Zr3Se4 in Cmmm / DFT-r2SCAN / mass density: 6.24 g/cm³ / decomposition energy ΔE_d (compound minus competing phases): 89 meV per atom / cohesive energy E_c: 5.37 eV atom⁻¹ / DOS at the Fermi level: 0.56 per eV per atom
Cd2MnTe3 in P3m1 / r2SCAN+rVV10 / mass density: 5.48 g/cm³ / decomposition energy ΔE_d (compound minus competing phases): 14 meV per atom / cohesive energy E_c: 2.78 eV atom⁻¹
La2C2Te in C2/c / DFT-r2SCAN / mass density: 5.94 g/cm³ / decomposition energy ΔE_d (compound minus competing phases): 15 meV per atom / cohesive energy E_c: 6.06 eV atom⁻¹ / DOS at the Fermi level: 0.17 per eV per atom
Pt2Te in P63/mmc / DFT-r2SCAN / mass density: 14.65 g/cm³ / decomposition energy ΔE_d (compound minus competing phases): 65 meV per atom / cohesive energy E_c: 4.73 eV atom⁻¹ / DOS at the Fermi level: 0.50 per eV per atom
AlCrSbO6 in P42nm / DFT-r2SCAN / mass density: 5.51 g/cm³ / decomposition energy ΔE_d (compound minus competing phases): 25 meV per atom / cohesive energy E_c: 5.21 eV atom⁻¹
Cu4TiS4 in I-42m / DFT-r2SCAN / mass density: 4.62 g/cm³ / decomposition energy ΔE_d (compound minus competing phases): -51 meV per atom / cohesive energy E_c: 4.29 eV atom⁻¹
Fe2WO6 in Pbcn / r2SCAN+U / mass density: 6.82 g/cm³ / decomposition energy ΔE_d (compound minus competing phases): 10 meV per atom
ZrPt2Cu in P4/mmm / DFT-r2SCAN / mass density: 14.37 g/cm³ / decomposition energy ΔE_d (compound minus competing phases): 160 meV per atom / cohesive energy E_c: 5.97 eV atom⁻¹ / DOS at the Fermi level: 0.64 per eV per atom
Heusler LiNi2Ge in Fm-3m / DFT-r2SCAN / mass density: 7.38 g/cm³ / decomposition energy ΔE_d (compound minus competing phases): 7 meV per atom / cohesive energy E_c: 4.00 eV atom⁻¹ / DOS at the Fermi level: 0.63 per eV per atom
Hf2Ti3Ga4 in Cmcm / DFT-PBEsol / mass density: 8.62 g/cm³ / decomposition energy ΔE_d (compound minus competing phases): 50 meV per atom / DOS at the Fermi level: 1.11 per eV per atom
LiScF4 in Pbcn / DFT-r2SCAN / mass density: 3.20 g/cm³ / decomposition energy ΔE_d (compound minus competing phases): -8 meV per atom / cohesive energy E_c: 5.42 eV atom⁻¹
BiInO4 in Cmmm / r2SCAN+rVV10 / mass density: 8.09 g/cm³ / decomposition energy ΔE_d (compound minus competing phases): 24 meV per atom / cohesive energy E_c: 4.10 eV atom⁻¹